Q: What does GGA-PBEsol give for Pt replacing Zn in ilmenite-type ZnGeO₃ (1 out of 8)?
A: The substitution energy is 5.03 eV.

Q: What does HSE give for P replacing B (site 1 of 5) in MgB₇ (C2/m, monoclinic) (1 out of 56) (remark: doubtful: it includes the strain energy of another functional's geometry)?
A: The substitution energy is 3.58 eV.

Task: estimate the r2SCAN+D3(BJ) result for Ti2Al (Pnma).
Answer: electronic DOS in a window of about ±0.4 eV centered on the Fermi energy 0.869 states/eV per atom

Q: What does HISS give for a neutral vacancy on the Zr sublattice in ZrPd₂Si₂ (I4/mmm, tetragonal) (supercell of 25 atoms)?
A: The electronic DOS in a window of about ±0.4 eV centered on the Fermi energy is 0.422 states/eV per atom.

Q: What does HISS give for the (11-20) NiAgCu₂ surface (R3m, rhombohedral) (film 5.3 angstroms in thickness) (remark: doubtful)?
A: The spin polarization near E_F is -1.42 %.

Task: estimate the SOGGA result for a (110)-oriented slab of TiTaWAl (thickness ~12 Å, Ga replacing the outermost Al atoms).
Answer: workfunction 4.81 eV

Q: What does GGA-PBEsol give for Li replacing Pd in PdAu₃ (P6₃/mmc, hexagonal) (1 out of 6)?
A: The electronic DOS in a window of about ±0.4 eV centered on the Fermi energy is 0.337 states/eV per atom.

Q: What does HSE give for the (110) surface of Sc3Pd2Zn (P4/mmm) (4.7 Å film) (remark: doubtful: it includes the strain energy of another functional's geometry)?
A: The E_surf is 1.30 J m-2.

Task: estimate the optB88-vdW result for Sc replacing Ca (next to 4 Ca and 12 Pt) in Ca₃Pt₈In (Cm, monoclinic) (1 out of 9) (remark: doubtful: it includes the strain energy of another functional's geometry).
Answer: substitution energy 0.37 eV

Task: estimate the HSE06+D3(BJ) result for a 2D sheet of InGa₅Te₄S₂ (Cm, monoclinic) (3L) (remark: doubtful).
Answer: EA 3.87 eV

Q: What does EV93 give for a (110)-oriented slab of Hf₄C₃N (approx. thickness: 11 Å, orientation: {100} (parent cubic basis))?
A: The workfunction is 2.74 eV.

Task: estimate the HSE result for NaTmS₂O₈ (P2₁/m, monoclinic).
Answer: theoretical band gap 4.76 eV

Task: estimate the HISS+SOC result for the (001) WTiO₄ surface (P2₁, monoclinic) (film 10.1 angstroms in thickness) (remark: doubtful: it includes the strain energy of another functional's geometry).
Answer: E_surf 1.33 J m-2

Q: What does HSE give for the (001) CsI₄ surface (P2₁/c, monoclinic) (film 20.4 angstroms in thickness)?
A: The IP is 6.08 eV.

Task: estimate the HISS result for a neutral vacancy on the Mo sublattice (site 3 of 5) in Mo₁₂PtGe₃ (Pmmm, orthorhombic) (supercell of 32 atoms).
Answer: electronic DOS in a window of about ±0.4 eV centered on the Fermi energy 0.481 states/eV per atom

Q: What does r²SCAN give for Rb₃KAu₂Sb₂ (Pm, monoclinic)?
A: The lattice constant a is 6.564 Å, the unit-cell parameter b is 6.856 Å and the cell parameter along the c axis is 6.918 Å.

Task: estimate the PET-MAD-S 1.6 (machine-learned potential) result for a neutral Sb interstitial in LaPt₃Sb (I4mm, tetragonal) (25-atom supercell, referenced to the pure elements) (remark: doubtful: the cell, or its vacuum, may be too small for this result).
Answer: defect formation energy 0.99 eV

Q: What does r2SCAN+D3(BJ) give for SbSeCl (P63mc)?
A: The lattice constant a is 3.982 Å and the cell parameter along the c axis is 12.27 Å.

Task: estimate the HISS result for La replacing Y in delafossite YCuO₂ (R-3m, rhombohedral) (1 out of 7).
Answer: theoretical largest E_g near the Fermi energy 4.465 eV and theoretical occupied-unoccupied gap 4.465 eV
As measured, undoped YCuO2 (phase not stated) has an optical gap of 3.5 eV.

Task: estimate the r²SCAN result for P replacing Se in Zr₃Zn₄Se (I4/mcm, tetragonal) (1 out of 4).
Answer: substitution energy -0.40 eV

Q: What does r2SCAN+rVV10 give for LaCo₄B₄ (P4₂/n, tetragonal)?
A: The electronic DOS in a window of about ±0.4 eV centered on the Fermi energy is 0.506 states/eV per atom.

Q: What does r²SCAN give for P replacing C (site 1 of 2) in ordered Ge₀.₅Si₅.₅C (R3m, rhombohedral) (1 out of 6)?
A: The electronic DOS in a window of about ±0.4 eV centered on the Fermi energy is 0.107 states/eV per atom.

Q: What does HISS give for a neutral vacancy on the C sublattice (next to 3 Ti and 3 V) in Ti₄TaV₃C₄ (R3m, rhombohedral) (supercell of 24 atoms) (remark: doubtful: the average over energy may be far from the value at the Fermi level itself, and can even change the other way)?
A: The electronic DOS in a window of about ±0.4 eV centered on the Fermi energy is 0.476 states/eV per atom.

Q: What does HISS give for Fe2Co3Pt2 (C2/m)?
A: The theoretical band gap is 0.00 eV.